{"formula": "BaTiO3", "sg": "P4mm", "case": "tetragonal perovskite structure, in tension along [101], other stresses relaxed", "xc": "DFT (r2SCAN)", "remark": "in r2SCAN the structure is unstable, or nearly so, even before it's strained", "strain perpendicular to both the pulling direction and [010] at 1% axial extension [%]": 0.1, "strain perpendicular to both the pulling direction and [010] at 1.38% axial extension [%]": 0.1, "strain perpendicular to both the pulling direction and [010] at 1.75% axial extension [%]": 0.2, "strain perpendicular to both the pulling direction and [010] at 2.5% axial extension [%]": 0.4, "strain perpendicular to both the pulling direction and [010] at 5% axial extension [%]": 1.0, "strain perpendicular to both the pulling direction and [010] at 7.5% axial extension [%]": 1.7}
{"formula": "NH2NH adsorbed on the Ir(211) surface with 1.6 preadsorbed Cp ligands per nm²", "case": "lateral cell area: 1.82 nm²", "xc": "optB88-vdW//rev-vdW-DF2", "remark": "the same calculation in rev-vdW-DF2 missed its lab check on clean surfaces; the clean surface's cell may differ in width", "change in adsorption energy relative to the clean surface (positive = weaker binding) [eV]": 0.23}
{"formula": "monoclinic HfO2", "sg": "P2_1/c", "case": "(Zr_{Hf} + Si_{Hf}) complex, q = 0", "xc": "DFT (r2SCAN)", "QTAIM charge of a single O atom 3.0 Å away from the defect centre [e]": -1.31, "partial charge q from Bader analysis of one O atom 3.1 Å away from the defect center, the lower in signed value of 2 types there [e]": -1.36, "net Bader charge of one oxygen atom located 3.1 Å from the center of the defect, for the higher-valued of 2 kinds of site there [e]": -1.29, "QTAIM charge of a single Hf atom 3.1 Å away from the defect centre [e]": 2.66, "QTAIM charge of a single O atom 3.2 Å away from the defect centre [e]": -1.35, "QTAIM charge of a single O atom 3.3 Å away from the defect centre [e]": -1.50}
{"formula": "indium zinc oxide (amorphous, 1 In per 5 Zn)", "case": "O atom (bonded to 1 In and 2 Zn; 3.70 Å from the defect) at interstitial H (charge +1; as a hydroxyl; nearest metals Zn at 2.3 Å, Zn at 2.4 Å, Zn at 2.5 Å, Zn at 2.5 Å and Zn at 2.8 Å)", "xc": "DFT (r2SCAN)", "remark": "not checked against measurements; a learned potential made the glass; without the cell's charged background, about 0.2 eV higher per unit of positive charge; with the core hole its sign may differ", "O 1s binding energy shift in the initial-state approximation, relative to the O mean in the pristine film [eV]": -0.48, "initial-state contribution to the O 1s binding energy shift, referenced to the same atom with no defect present [eV]": -0.11}
{"formula": "cubic HfN", "sg": "Fm-3m", "case": "Cl_{i}, Cl on the N site with the host atom pushed off it, p(HCl) = p(H2) = 1 bar, assuming no compound formation", "xc": "DFT (r2SCAN)", "remark": "not checked against measurements; the small cell strains the interstitial, raising its energy", "common logarithm of the equilibrium Cl-to-host atom ratio in solid solution at 100 °C": -117.5, "common logarithm of the equilibrium Cl-to-host atom ratio in solid solution at 400 °C": -67.3, "common logarithm of the equilibrium Cl-to-host atom ratio in solid solution at 800 °C": -43.9}
{"formula": "adsorbate-free TiN(100)", "case": "reaction GaMe3 → GaMe2* + Me* (dissociative adsorption), lateral cell area of 1.16 nm²", "xc": "RPBE//r²SCAN+rVV10", "remark": "r2SCAN+rVV10 missed its lab check on barriers; its electronic state is in doubt; the saddle may be that of another motion", "activation barrier relative to the adsorbed state [eV]": 1.28, "TS energy vs. separated reactants [eV]": 1.40, "reverse activation energy [eV]": 0.64, "energetic span δE, max(Ej − Ei) with state j after state i [eV]": 1.40}
{"formula": "SiN(CH3)2(a) → N(CH3)2(a) + Si(a) step on the Ti5Si3(0001) slab with a terminating layer of Si and Ti atoms", "xc": "optB88-vdW//rev-vdW-DF2", "remark": "not checked against measurements; the program warned about an electronic state", "ΔEr (each adsorbed species calculated separately) [eV]": -0.24}
{"formula": "H at an interstitial site in amorphous In-Hf-Zn oxide (In:Hf:Zn = 3:1:2 at. ratio)", "case": "avg. over sites", "xc": "HISS", "remark": "a learned potential made the glass; not checked against measurements; some of its traps are shallow in r2SCAN, and may ionise in a larger cell", "formation energy difference ΔEf (OH adjacent to two trapped electrons − hydride, q = -1) [eV]": -0.20}
{"formula": "B-O bond-breaking reaction in wet etching of borosilicate glass (modeled as a B(OH)F-OSi(OH)3 cluster) by aqueous HF", "case": "associative attack at 1 molar etchant, with 3 more water molecules included explicitly", "xc": "DLPNO-CCSD(T)/CBS//B3LYP-D4 plus ωB97M-V/SMD solvation", "remark": "this method missed its lab check", "Gibbs energy change ΔG for forming the prereaction complex from the separated reactants at 25 °C [kJ/mol]": 19.8, "ΔG(separated reactants → product complex) at 25 °C [kJ/mol]": -7.6}
{"formula": "hydrogen-covered silicon (001)-2×1 surface with a single subsurface carbon atom immediately under the reacting site", "case": "reaction BH3(g) + H* → BH2* + H2(g) (exchange with a surface group; the two bonds swap partners) at a surface Si atom, lateral cell area of 2.36 nm²", "xc": "r²SCAN+rVV10", "remark": "not checked against measurements; a barrierless path may exist; a higher saddle may lie on the way; the saddle covers only a later part of the step; the saddle covers only part of the step; the saddle may be that of another motion", "activation energy of the reverse reaction starting from the adsorbed products [eV]": 0.16}
{"formula": "ordered Hf0.5Zr0.5O2", "sg": "Pc", "case": "(Sr_{Hf} + Sc_{Hf}) complex, polar orthorhombic phase, alternating Hf/Zr (001) layers, charge state 0, S = 1/2, approximately C1 symmetry", "xc": "DD-PBE0 on HSE06 geometries", "remark": "a lower, rearranged state exists", "sum of Hf atomic spin populations [electrons]": -0.02, "sum of O atomic spin populations [electrons]": 1.00, "sum of Sc atomic spin populations [electrons]": 0.00, "sum of Sr atomic spin populations [electrons]": 0.02, "sum of Zr atomic spin populations [electrons]": -0.01}
{"formula": "gaseous AlF3(PMe3)", "case": "name: trifluoro(trimethylphosphine)aluminium", "xc": "binary-encounter-Bethe (BEB) theory on G0W0 levels//ωB97X-D3(BJ)", "remark": "this method missed its lab check", "peak electron-impact total ionization cross section (TICS) [Å²]": 17.6}
{"formula": "gallium zinc oxide (amorphous, 1 Ga per 1 Zn)", "case": "Zn atom (neighbours O at 1.95, 1.99, 2.11 and 2.26 Å; nearest metal Ga at 3.04 Å; 3.37 Å from the defect) at an O vacancy (charge +2; the missing O was bonded to 2 Ga and 2 Zn; nearest metals Ga at 1.8 Å, Ga at 2.0 Å, Zn at 2.1 Å, Zn at 2.6 Å and Zn at 3.4 Å)", "xc": "LAK ΔSCF on r²SCAN geometries", "remark": "not checked against measurements; a learned potential made the glass; without the cell's charged background, about 0.2 eV higher per unit of positive charge", "Zn 2p binding energy relative to the average for zinc in the defect-free film [eV]": 0.83}
{"formula": "GaAlAs2 (P-4m2) with C on 1.56% of the As sites (3.4×10²⁰ cm⁻³)", "case": "ordered alloy, periodic array of neutral dopants, at the undoped r2SCAN lattice, no spin-orbit coupling", "xc": "LAK on r²SCAN geometries", "remark": "not checked against measurements", "ΔE of the lowest split CBM level (doped minus undoped) [eV]": -0.052, "spectral weight of the lowest CBM-derived level [%]": 40, "energy shift on doping of the second-lowest component of the split conduction band minimum [eV]": 0.026, "fraction of conduction-band-edge spectral weight in the second lowest of the split levels [%]": 50, "doping-induced conduction band edge shift ΔEc for the third split level from the bottom [eV]": 0.130, "share of spectral weight in the third-lowest sublevel of the split CBM [%]": 8}
{"formula": "tetragonal Al3Nb", "sg": "I4/mmm", "case": "D0₂₂, (001)[010] shear, other stress components relaxed", "xc": "DFT (r2SCAN)", "shear-induced dilatation at 1.4% shear strain [%]": 0.0, "shear-induced dilatation at 3.5% shear strain [%]": 0.1, "shear-induced dilatation at 7% shear strain [%]": 0.4, "shear-induced dilatation at 10.5% shear strain [%]": 1.0, "shear-induced dilatation at 14% shear strain [%]": 1.7, "shear-induced dilatation at 17.5% shear strain [%]": 2.6}
{"formula": "bare hexagonal La2O3(0001)", "case": "ordered monolayer of the alcohol C8H18O (R-OH → RO* + H*, R = octyl, H* on a surface anion), 4.99 molecules per nm², 2 per cell", "xc": "optB88-vdW on rev-vdW-DF2 geometries", "remark": "not checked against measurements; includes a rearrangement of the surface", "SAM formation energy per molecule vs the unfunctionalized surface and gas-phase precursor (negative if exothermic) [eV]": -1.98}
{"formula": "amorphous InGaZnO_x (In/Ga/Zn molar ratio 3/1/1)", "case": "H on metal at an O vacancy holding one H (charge +1)", "xc": "HSE06 on r²SCAN geometries", "remark": "such values missed their lab check, which had only other elements; a learned potential made the glass; some sites include a lasting rearrangement of the glass", "²H NQCC magnitude abs(C_Q), averaged over the 4 sites where it is bonded to 1 In and 1 Zn [MHz]": 0.049}
{"formula": "the reactant complex of the gas-phase protolysis Ni(acac)2 + HN(CH3)2 → Ni(N(CH3)2)(acac) + Hacac", "case": "triplet; Hacac: acetylacetone (enol), acac: acetylacetonate", "xc": "PBE0-D3(BJ)//ωB97X-D3(BJ) (ωB97X-V for some structures)", "remark": "not checked against measurements; a ground state's spin is unsure", "relative enthalpy ΔH at 298 K (isolated reactants taken as zero) [kJ/mol]": -86.9}
{"formula": "trigonal Te", "sg": "P3_121", "case": "Zn_{i}", "xc": "hybrid DFT (HSE06)", "remark": "an unsure finite-size correction; a lower state may be missing; spin-orbit coupling matters here, and is left out; this method missed its lab check", "(+2/0) CTL below the CBM [eV]": 0.24}
{"formula": "monoclinic O2Zr", "sg": "P2_1/c", "case": "Se_{O}, charge -1, spin 1/2, on the O site with 3 Zr at a mean 2.09 Å, about C1 symmetry, nucleus: Zr with 7 O at 2.06 to 2.31 Å, 5.59 Å from the atom with the most spin", "xc": "hybrid DFT (HSE06)", "remark": "hardly checked against measurements for such a metal; much of the isotropic part may be the PAW potential's error; the isotropic part is numerically unsure by about 3 MHz; the orbital term is left out, and may be large; the isotropic part lacks core polarization", "⁹¹Zr isotropic hyperfine coupling constant [MHz]": -4.67}
{"formula": "Pt atom occupying an Ru site in amorphous Ru72B28", "case": "unweighted average over sites", "xc": "DFT (r2SCAN)", "remark": "this method missed its lab check; a learned potential made the glass; some hops differ from the host atom's; sites were chosen for an easy hop of the host's atom", "vacancy-hop activation energy relative to Ru self-diffusion (migration barrier difference minus binding energy) [eV]": -0.52}
{"formula": "cubic Ni", "sg": "Fm-3m", "case": "under [111] uniaxial tensile stress", "xc": "DFT (PBEsol)", "remark": "not checked against measurements; in PBEsol an instability sets in before the peak", "engineering tensile strain at peak stress [%]": 25}
{"formula": "β-Si3N4(0001) (NH2: 6.0 nm⁻², NH: 6.0 nm⁻²)", "case": "band of the scissor of NH2 bonded to Si (one mode per cell) at the reacting site before the step N-HfCl3* + N2H4 → N-HfCl2(NHNH2)* + HCl (earlier: HfCl4 binds at N-H and loses Cl as HCl), A_cell = 1.5 nm²", "xc": "DFT (PBEsol)", "remark": "such values missed their lab check in r2SCAN+rVV10", "harmonic frequency [1/cm]": 1474}
{"formula": "amorphous InGaZnO_x (In/Ga/Zn molar ratio 4/2/3)", "case": "O atom (bonded to 1 In, 1 Ga and 1 Zn; 2.93 Å from the defect) at an O vacancy with one H 2.7 Å away (charge -1; as H on metal; the missing O was bonded to 1 In, 1 Ga and 1 Zn; the metals nearest to the vacant site are Zn at 1.8 Å, In at 1.8 Å, In at 2.8 Å, In at 2.9 Å and Ga at 3.1 Å)", "xc": "LAK on r²SCAN geometries", "remark": "such values missed their lab check; a learned potential made the glass; metals trap two of the electrons, and in HSE06 such forms are almost never as stable as charge +1", "¹⁷O quadrupole coupling C_Q (eQV_zz/h) [MHz]": 5.58}
{"formula": "InAlP2:Mg (P-4m2, [Mg] = 3.4×10²⁰ cm⁻³, 3.12% of In sites)", "case": "long-range-ordered alloy, regularly spaced neutral dopants, constrained to the pristine r2SCAN cell, no SO coupling", "xc": "TASK on r²SCAN geometries", "remark": "not checked against measurements", "doped-to-undoped band velocity ratio at the Fermi surface, corrected for supercell band folding": 0.96, "fraction of spectral weight remaining in the unfolded band at the Fermi surface (FS) [%]": 91, "projection of the band onto Mg atoms at the Fermi surface [%]": 0.4, "contribution of the replaced host atom to the band at the Fermi surface before doping [%]": 0.5}
{"formula": "gaseous WO2(NMe2)2", "case": "name: bis(dimethylamido)dioxotungsten", "xc": "binary-encounter-Bethe (BEB) theory on G0W0 levels//ωB97X-D3(BJ)", "remark": "not checked against measurements", "peak electron-impact total ionization cross section (TICS) [Å²]": 24.6, "position of the maximum in the electron ionisation cross-section [eV]": 79}
{"formula": "hexagonal GaN", "case": "Ta_{i}, q = +3, defect density 1×10²⁰ cm⁻³, without phonon-carrier scattering", "xc": "HSE06 (partly with r²SCAN force constants) + T-matrix and Boltzmann transport", "remark": "the same calculation in r2SCAN missed its lab check on dopants that give free carriers; the defect's scattering is probably a little low; rough, as a distortion around the defect is nearly unstable", "300 K lattice thermal conductivity k⊥c [W/mK]": 45.7, "c-axis lattice thermal conductivity κL at 300 K [W/mK]": 38.4}
{"formula": "amorphous SiO2 with 4.1 OH per nm²", "case": "etch step (*O)2Si(OH)2 + HF(g) + NH3(g) → (*O)2SiF(OH) + H2O(g) + NH3(g) (HF replacing OH, with NH3 as the proton's relay), at a site where one Si atom starts bonded to O at 1.60, O at 1.63, O at 1.64, O at 1.64 Å, 1.45 nm² cell", "xc": "HSE06-D3(BJ)//r²SCAN+rVV10", "remark": "not checked against measurements; one patch of a glass that a learned potential made; one site of one small amorphous model; the surface is metastable, as it has a lower form", "reaction energy at infinite separation of both reactants and products [eV]": -0.19, "reaction energy from the separated reactants to the separated products, at the best site found [eV]": -0.27, "reaction energy from the separated reactants to the adsorbed products, before desorption [eV]": -1.03, "total desorption energy of both gaseous products [eV]": 0.83}
{"formula": "indium zinc oxide (amorphous, 1 In per 2 Zn)", "case": "In atom (bonded to 6 O; 3.71 Å from the defect) at interstitial H (charge -1; as H on metal; nearest metals Zn at 1.6 Å, Zn at 1.7 Å, In at 2.8 Å, Zn at 2.8 Å and Zn at 3.3 Å)", "xc": "LAK on r²SCAN geometries", "remark": "such values missed their lab check, which had only other elements; a learned potential made the glass; usually not the lowest form at this charge", "¹¹⁵In C_Q [MHz]": 198}
{"formula": "bare Co(0001)", "case": "band of the up-and-down vibration of H bonded to three Co (one mode per cell) at the reacting site after the step aniline → NHPh* + H* (aniline dissociates at a bond to H), 0.8 nm² cell", "xc": "r²SCAN+rVV10", "remark": "not checked against measurements; the product may have lower forms", "out-of-plane IR intensity per cell [km/mol]": 1.9}
{"formula": "β-Ga2O3", "sg": "C2/m", "case": "C_{i}, charge +1, spin 1/2, about C1 symmetry, nucleus: Ga with 6 O at 1.93 to 2.08 Å, 3.2 Å from the atom with the most spin", "xc": "PBEsol on HSE06 geometries", "remark": "this charge is never the stable one", "⁶⁹Ga quadrupolar coupling constant CQ [MHz]": 18.7, "integrated spin magnetization in the atom's Voronoi volume [electrons]": 0.017}
{"formula": "adsorbed Si3H8 on the Si-terminated tetragonal-phase MoSi2(112) slab with a preadsorbed (CH3)3CN coverage of 2.4 nm⁻²", "case": "lateral cell area: 1.65 nm²", "xc": "rev-vdW-DF2", "adsorbate net charge from Bader charge analysis [e]": 0.01, "change in work function due to adsorption [eV]": 0.11, "highest harmonic vibrational frequency of the adsorbate [1/cm]": 2162}